tetragonal SrS2 (I4/mmm) was studied in PBEsol, where its direction-averaged hole mass m_h (harmonic mean) equals 0.804 m₀.
Within PBEsol, trigonal K3NaCr2O8 (+2% uniaxial strain along [0001]) (remark: doubtful) is found to have a direction-averaged hole mass m_h (harmonic mean) of 4.000 m₀.
tetragonal K2Zn6O7 (P4_2/mnm) (-2.4% biaxial strain in the (001) plane, other dimensions held) was studied in r2SCAN (remark: doubtful), where its direction-averaged hole mass m_h (harmonic mean) equals 1.421 m₀ and its strain energy equals 11.19 meV/atom.
Within PBE, orthorhombic Ca2ZrTiO6 (Amm2) (on the lattice of Sr2ZrTiO6) (remark: doubtful) is found to have a direction-averaged hole mass m_h (harmonic mean) of 1.665 m₀.
tetragonal HfGeSi2O8 (I-4m2) was studied in PBEsol, where its direction-averaged hole mass m_h (harmonic mean) equals 1.930 m₀.
Within PBEsol, tetragonal RbH8ScN4 (P4/n) (on the lattice of RbH8AlN4) is found to have a direction-averaged hole mass m_h (harmonic mean) of 3.760 m₀.
Within PBE, a 2D sheet of Sb2Se2Te (+2.25% uniaxial strain in its plane, at right angles to a shortest lattice vector) is found to have a direction-averaged hole mass m_h (harmonic mean) of 0.758 m₀, a strain energy of 2.567 meV/atom and a uniaxial membrane stress (negative in compression) of 1.254 N/m.
monoclinic In2GaAlAs3P (Cm) (+2.4% biaxial strain in the (001) plane) was studied in r2SCAN, where its direction-averaged hole mass m_h (harmonic mean) equals 0.150 m₀.
Mg3SeTe2 (Imm2) was studied in PBE (remark: doubtful), where its direction-averaged hole mass m_h (harmonic mean) equals 0.774 m₀.
Within r2SCAN, Sr2Ca2As2O (Cmm2) (-2% biaxial strain in the (100) plane) is found to have a direction-averaged hole mass m_h (harmonic mean) of 0.543 m₀, a strain energy of 7.848 meV/atom and a mean in-plane stress σ_∥ (positive = tensile) of -2.509 GPa.
LiNbO3-type MnTiO3 (at 8 GPa) was studied in r2SCAN (remark: doubtful), where its direction-averaged hole mass m_h (harmonic mean) equals 4.338 m₀.
rhombohedral Bi2FeAlO6 (R-3) (-1% biaxial strain in the (0001) plane) was studied in LDA+U, where its direction-averaged hole mass m_h (harmonic mean) equals 1.221 m₀, its largest on-site spin moment equals 4.188 μ_B, its strain energy equals 2.633 meV/atom and its mean in-plane stress σ_∥ (positive = tensile) equals -3.917 GPa.
monoclinic MgGeSn2N4 (C2) (+1.5% shear strain between [001] and [010]) was studied in PBE+D3 (remark: doubtful: the cell isn't fully relaxed), where its direction-averaged hole mass m_h (harmonic mean) equals 0.804 m₀, its strain energy equals 0.380 meV/atom and its σ_shear equals 0.525 GPa.
Within PBE+D3(BJ), α-HgS (-2.25% biaxial strain in the (10-10) plane, other dimensions held) is found to have a direction-averaged hole mass m_h (harmonic mean) of 0.905 m₀, a strain energy of 5.433 meV/atom and a mean in-plane stress σ_∥ (positive = tensile) of -1.692 GPa.
monoclinic NbS2Cl2 (C2/m) (-0.8% uniaxial strain along [100]) was studied in PBE+D3(BJ), where its direction-averaged hole mass m_h (harmonic mean) equals 2.170 m₀, its strain energy equals 0.458 meV/atom and its axial stress under uniaxial loading (tensile positive) equals -0.530 GPa.
trigonal Sc2AlGaSb4 (P3m1) was studied in PBE, where its direction-averaged hole mass m_h (harmonic mean) equals 0.226 m₀.
TaNbSe5 (Pmn21) was studied in PBE, where its direction-averaged hole mass m_h (harmonic mean) equals 0.640 m₀.
Within GFN1-xTB (tight binding), trigonal ordered Ge0.125Si0.875C (P3m1) (+1.5% uniaxial strain along [0001]) is found to have a direction-averaged hole mass m_h (harmonic mean) of 0.967 m₀, a strain energy of 3.215 meV/atom and an axial stress under uniaxial loading (tensile positive) of 6.033 GPa.
rhombohedral InGaO3 (R3c) (+4.5% uniaxial strain along [0001], other dimensions held) was studied in r2SCAN (remark: doubtful), where its direction-averaged hole mass m_h (harmonic mean) equals 1.487 m₀.
monoclinic Ga2AlN3 (Cm) (+1.5% biaxial strain in the (001) plane, other dimensions held) was studied in PBEsol, where its direction-averaged hole mass m_h (harmonic mean) equals 0.494 m₀, its strain energy equals 6.666 meV/atom and its mean in-plane stress σ_∥ (positive = tensile) equals 6.423 GPa.
Within revPBE, monoclinic HfGeSi4N8 (Pm) is found to have a direction-averaged hole mass m_h (harmonic mean) of 1.289 m₀.
Within PBEsol, cubic BaCaZrTiO6 (F-43m) (remark: doubtful) is found to have a direction-averaged hole mass m_h (harmonic mean) of 1.214 m₀.
Mg4SeTe3 (P3m1) was studied in RPBE, where its direction-averaged hole mass m_h (harmonic mean) equals 0.535 m₀.
Within optB88-vdW, monoclinic WSeTe (Cm) (+1.6% biaxial strain in the (001) plane) is found to have a direction-averaged hole mass m_h (harmonic mean) of 1.138 m₀.